Within LAK on r2SCAN geometries, a Zn atom (bonded to 3 O; 3.95 Å from the defect) at an O vacancy (charge +2; the missing O was bonded to 2 Ga and 1 Zn; nearest metals Ga at 1.7 Å, Zn at 1.9 Å, Ga at 1.9 Å, Zn at 3.3 Å and In at 3.3 Å) in amorphous In-Ga-Zn oxide (In:Ga:Zn = 1:1:2) (remark: such values missed their lab check; a learned potential made the glass; the structure isn't a minimum in HSE06; includes a lasting rearrangement of the glass) is found to have a nuclear quadrupole coupling constant C_Q of ⁶⁷Zn of 48.0 MHz.

The reaction Mo(PhEt)2 → Mo(PhEt)* + PhEt* (Mo(PhEt)2 = bis(ethylbenzene)molybdenum) at a full inhibitor layer of butylphosphonic acid (bound by BuPO3H2 → PC4H10O3* + ½ H2; 5.9 per nm²), less one molecule per cell, on Mo(110) (clean surface) (surface cell area 1.54 nm²) was studied in r2SCAN+rVV10 (remark: not checked against measurements; a structure isn't fully relaxed; a surface atom is drawn up, over an unknown barrier; from a constrained structure, not a true saddle; its electronic state is in doubt; the inhibitors move aside, over an unknown barrier; the reference layer relaxed to a lower form), where its ΔE‡ relative to the separated reactants equals 8.22 eV, its ETS − EIS, with the adsorbed state as initial state (IS) equals 8.78 eV and its TS energy on the inhibited surface relative to that on the uninhibited surface, each at its best site equals 11.48 eV.

the gas-phase reaction AlHCl2 → AlCl + HCl was studied in r2SCAN-D4//PBE0-D3(BJ) (remark: the same calculation in ωB97M-V missed its lab check on main-group barriers), where its enthalpy barrier at 298 K for one step equals 272.3 kJ/mol.

Within r2SCAN-D4//ωB97X-D3(BJ), gas-phase silyl group transfer between Ga(C2H5)3 and Si2H6 producing Ga(C2H5)2(SiH3) and SiH3CH2CH3 (remark: not checked against measurements) is found to have an enthalpy barrier at 298 K with respect to the free reactants on the singlet potential energy surface of 105.8 kJ/mol.

Within PBEsol, Nb on W's site at the 1/2⟨111⟩ screw dislocation in W (Im-3m) (Burgers vector 1/2⟨111⟩, line along ⟨111⟩, one defect per 8.2 Å of line) is found to have a shortest interatomic distance to Nb in the bulk crystal of 2.74 Å and a Löwdin partial charge of Nb in bulk material of 0.08 e.

the Si-Si bond-breaking attack of H2F3⁻(aq) on the Si(OH)3-SiH3 cluster model of silicon (3 added explicit waters, c(etchant) = 1 mol/L, along the associative path) was studied in LC-ωPBE-D3(BJ)/SMD//B3LYP-D4 (remark: this method missed its lab check; the change with temperature is unreliable), where its base-10 logarithm of the per-bond Eyring rate in s⁻¹ at 80 °C and an etchant concentration of 1 mol L⁻¹ equals 0.1.

Within RPBE on rescaled rev-vdW-DF2 geometries, subsurface O interstitial at the Si-terminated (112) surface of tetragonal MoSi2 (1.2 oxygen atoms per nm², in the most stable of the sites lying up to 2.15 Å under the surface) (remark: the same calculation in rev-vdW-DF2 missed its lab check on pure metals) is found to have an energy of absorption of oxygen with respect to gaseous H2O minus H2 (negative when exothermic) of 2.22 eV and a ΔE relative to on-surface O of 2.79 eV.

Within optB88-vdW on rev-vdW-DF2 geometries, an ordered monolayer of the amine C8H19N (R-NH2 → RNH2*, R = octyl) on bare Cu(111) (4.55 molecules per nm², 1 per cell) (remark: this kind of calculation missed its lab check; such changes were mostly too negative; noisy by about 0.05 eV) is found to have a work function shift ΔΦ on coating of -2.76 eV.

an isolated neutral Br–Y atom pair (pair energy minus the sum of the isolated-atom energies, lowest state found) was studied in scalar-relativistic MP2 (remark: not checked against measurements), where its interaction potential at an internuclear distance of 0.8 Å equals 415.9 eV, its interaction potential at an internuclear distance of 0.9 Å equals 271.4 eV, its interaction potential at an internuclear distance of 1 Å equals 181.3 eV, its interaction potential at an internuclear distance of 1.1 Å equals 122.2 eV, its interaction potential at an internuclear distance of 1.3 Å equals 56.60 eV and its interaction potential at an internuclear distance of 1.4 Å equals 37.73 eV.

gas-phase silyl group transfer between Al(CH3)3 and SiHCl3 producing Al(SiCl3)(CH3)2 and CH4 was studied in ωB97X-D3(BJ), where its reacting Al-C bond length in reactant 1 equals 1.96 Å, its Mayer bond order of the reacting Al-C bond in the first reactant equals 1.05, its Hirshfeld charge of Al in the first reactant equals 0.59 e, its reacting H-Si bond distance in reactant 2 equals 1.47 Å and its Mayer's bond order for the reacting hydrogen-silicon bond in the second-listed reactant equals 0.94.

Within r2SCAN+rVV10//rev-vdW-DF2, the reaction TiI4* + SiCl3* → TiI3* + SiCl3I* on Si-terminated C49-TiSi2(021) (axes a < c < b) (remark: this method puts whole depositions too far uphill; the surface itself rearranges) is found to have a surface reaction energy ΔE, each adsorbate in its own cell of 0.98 eV.

an isolated neutral Zn–Au atom pair (energies in the center-of-mass system, collision at zero impact parameter, lowest state found) was studied in scalar-relativistic Hartree-Fock (remark: not checked against measurements), where its classical turning point at 1 eV equals 2.038 Å, its classical turning point at 3 eV equals 1.885 Å, its classical turning point at 10 eV equals 1.652 Å, its classical turning point at 30 eV equals 1.415 Å, its classical turning point at 100 eV equals 1.146 Å and its classical turning point at 300 eV equals 0.899 Å.

Within B3LYP-D4/C-PCM, the transition state in the aqueous oxidation of the Ge-H bond of GeH(GeH3)(OH)-H (a cluster model of germanium) by H2O2 (3 further explicit waters, etchant at 1 mol/L, one-step oxidation; at this point: Ge-O forms, H-O forms, Ge-H breaks, O-O breaks and 4 H transfers) is found to have a Ge–H distance to the leaving group of 1.668 Å, a magnitude of the imaginary frequency ν‡ of 904 1/cm, a r(Ge–O, forming) of 2.922 Å and an angle between the forming bond and the leaving-group bond of 13 deg.

A Zn atom (bonded to 4 O; 3.67 Å from the defect) at an O vacancy holding one H (charge +1; as H on metal; the missing O was bonded to 2 In, 1 Ga and 1 Zn; nearest metals In at 2.0 Å, Zn at 2.2 Å, In at 2.8 Å, Ga at 3.3 Å and Ga at 3.5 Å) in amorphous InGaZnO4 (cooled at 270 K/ps) was studied in HSE06 on r2SCAN geometries (remark: such values missed their lab check; a learned potential made the glass; includes a lasting rearrangement of the glass), where its nuclear quadrupole coupling constant C_Q of ⁶⁷Zn equals 18.3 MHz.

gaseous ZrHF3 was studied in ωB97X-D3(BJ), where its dipole moment equals 0.03 D.

One NO molecule in hydrogenated amorphous silicon nitride (a-SiN:H, 20 at.% H, Si44N62H26 supercell) (most stable site in a single supercell, center 1.69 Å from the nearest unperturbed host atom, shortest guest–host distance d(N–N) = 2.11 Å) was studied in rev-vdW-DF2 on r2SCAN+rVV10 geometries (remark: not checked against measurements; the glass is a bond-switching model; the search can miss sites where the gas takes an electron or reacts), where its insertion energy (from the gas phase, negative when bound) equals 0.13 eV.

CN adlayer on the N/Ti-terminated TiN(100) surface (supercell area of 1.07 nm²) was studied in RPBE//rev-vdW-DF2 (remark: not checked against measurements), where its mean formation energy per adsorbate at 6.5 per nm², referenced to CH4(g), NH3(g) and H2(g) equals 3.35 eV, its mean formation energy per adsorbate at 8.4 per nm², referenced to CH4(g), NH3(g) and H2(g) equals 3.48 eV, its mean formation energy per adsorbate at 10.2 per nm², referenced to CH4(g), NH3(g) and H2(g) equals 3.82 eV and its mean formation energy per adsorbate at 11.2 per nm², referenced to CH4(g), NH3(g) and H2(g) equals 4.01 eV.

Within rev-vdW-DF2, *CH2C(CH)O → *CH2C(C)O + *H over Rh(111) (remark: not checked against measurements) is found to have a surface reaction energy ΔE, each adsorbate in its own cell of -0.10 eV.

Within LAK on r2SCAN geometries, an O atom (neighbours Ga at 1.88 Å (which has 4 O), Ga at 2.00 Å (4 O), Ga at 2.01 Å (4 O); 1.76 Å from the defect) at an O vacancy holding one H (charge 0; as H on metal; the missing O was bonded to 3 Ga; nearest metals Ga at 1.7 Å, Ga at 1.9 Å, Ga at 2.2 Å, In at 3.1 Å and Ga at 3.4 Å) in indium gallium oxide (amorphous, 1 In per 5 Ga) (remark: not checked against measurements; a learned potential made the glass; this form is never the stable one in HSE06) is found to have a ¹⁷O a_iso of -109 MHz, a principal ¹⁷O HFCC (smallest in magnitude) of -96.0 MHz, an intermediate-magnitude ¹⁷O A-tensor principal component of -96.0 MHz and a largest-magnitude ¹⁷O A-tensor principal component of -134 MHz.

Within HSE06, near-interface H interstitial in SiO2/Si(001) (7.1 Å into Si from interface 1, 2 Si bonds at q = +1, 1 Si bonds at q = -1) (remark: one site in one model; its depth differs with its charge; this method missed its lab check; includes rebonding) is found to have a ΔQ (+1/-1) of 4.9 amu^½ Å.

Within DD-PBE0, the fluorine-on-oxygen substitutional defect in amorphous indium-gallium-zinc oxide (In:Ga:Zn molar ratio of 4:1:1) (O site, original bond lengths 1.96 Å (Zn) and 2.09, 2.14, 2.20 Å (In)) (remark: a learned potential made the glass; not checked against measurements; one site in one model) is found to have a reaction energy for filling the oxygen vacancy with ½F2 (charge state 0 → +1, Fermi level at the CBM, negative if favorable) of -4.45 eV and a reaction energy for filling the oxygen vacancy with ½F2 (charge state +2 → +1, Fermi level at the CBM, negative if favorable) of -4.41 eV.

Within r2SCAN+SOC + Boltzmann transport with a constant mean free path, rhodium silicide (RhSi) (No. 62) (r²SCAN meta-GGA geometry, axes labelled c, a, b from longest to shortest) (remark: not checked against measurements) is found to have an orbital contribution to the transverse MR ratio (3-axis avg., B·λ = 100 T·nm) of 3.1 %, an orbital contribution to the transverse MR ratio (3-axis avg., B·λ = 1000 T·nm) of 75 %, a longitudinal orbital MR (three-axis average, field × mean free path = 100 T nm) of 1.3 % and a longitudinal orbital MR (three-axis average, field × mean free path = 1000 T nm) of 29 %.

Within r2SCAN on r2SCAN+rVV10 geometries, the reaction Si-H + H2 → Si-H + H2 of one molecule with one Si-H bond in hydrogenated amorphous silicon-carbon alloy (a-SiC:H) with 42 at.% H (model composition Si40C44H60) (cleavage of one 1.47 Å bond chosen for a low-lying transition state, between an attacked Si bonded to 1 H and 3 C and a leaving H bonded to 1 Si) (remark: the same calculation in r2SCAN+rVV10 missed its lab check on reaction energies; the glass is a bond-switching model; an exchange, so it measures only a rearrangement of the glass) is found to have an E_products − E_reactants (free molecule and empty glass as reactants, byproduct removed to the gas phase) of 0.00 eV.

Within r2SCAN-D4//PBE0-D3(BJ), the gas-phase reaction GeH3Me → GeH2Me + H is found to have a bond dissociation energy at 298 K (as an enthalpy) of 344.1 kJ/mol.